Calculations on CdHgAsBr (Pmma) with rVV10 yield a calculated Eg of 0.8 eV. With PBEsol, we obtain for Ta4NbW5 (101) (P4/mmm) (slab thickness = 9.4 Å) a vacuum work function of 4.1 eV. Calculations on La4Sn2O (100) (I4/mmm) (slab thickness = 9.6 Å) with LDA (remark: doubtful: it includes the strain energy of another functional's geometry) yield a surface formation energy of 1.0 J/m2. Calculations on ZnHfO3 (R3c) with HSE06 yield a volume per atom of 11 Å³ per atom. With PET-OMAD-S (machine-learned potential), we obtain for Ir2Bi2TeS (P21) an E_form of -0.2 eV per atom. Calculations on a Pt-on-vanadium substitution in B2 VRu (Pm-3m) (1 out of 16) with r²SCAN+rVV10 yield a D(E) averaged from about 0.4 eV below to about 0.4 eV above EF of 1.149 states/eV per atom. With HSE06, we obtain for a neutral vacancy on the Nb sublattice (site 1 of 3) in Ti4Nb3 (P21/m) (28-atom simulation cell) a D(E) averaged from about 0.4 eV below to about 0.4 eV above EF of 1.006 states/eV per atom. Calculations on Ca4SbTe2Br (Cccm) with r²SCAN yield an electron effective mass m* of 0.36 mₑ. Measurements on undoped ZnTiO3 (R-3) find a band gap of 3.1 eV. With PBE0, we obtain for a Ce-on-Ti substitution in LiNbO3-type ZnTiO3 (1 out of 8) a calculated largest energy gap near the Fermi level of 5.023 eV and a calculated ε(lowest unoccupied) − ε(highest occupied) of 5.023 eV. With r²SCAN+rVV10, we obtain for Mn substituting for Cr in Cr2B (I4/mcm) (1 in 16) a substitution energy E_sub of 0.0 eV. Calculations on a neutral vacancy on the Hf sublattice (14-fold site) in Hf4O (R-3) (30-atom simulation cell) with PBEsol (remark: doubtful) yield a total spin moment per cell of 0.215 μ_B and a maximum local spin moment of 0.019 μ_B. With rVV10, we obtain for SrPb2O2Cl2 (C2/m) a volume per atom of 24 Å³ per atom. With PBEsol, we obtain for Nb2V3Ru (Cmmm) a D(E) averaged from about 0.4 eV below to about 0.4 eV above EF of 0.957 states/eV per atom and an enthalpy of mixing ΔH_mix from the Cmmm end members Nb5Ru and V5Ru of 54.91 meV atom⁻¹. With PET-OMat-S (machine-learned potential), we obtain for In6Ga2NAs7 (P1) a bulk elastic modulus of 51 GPa. With HSE06, we obtain for a slab model of the (110) surface of Fe5O8 (≈10 Å thick, O → S substitution at the outermost O sites) (remark: doubtful: the run may have ended in a false, metastable or unconverged electronic or spin state) a calculated Eg of 0.4 eV. With PBEsol, we obtain for ScHf2Zr3N6 (010) (C2/m) (slab thickness = 4.8 Å) a surface formation energy of 3.3 J/m2.